Computed values

Calculations on B-Ta2O5(100) surface with r2SCAN meta-GGA yield a surface energy γ of 1.02 J m⁻².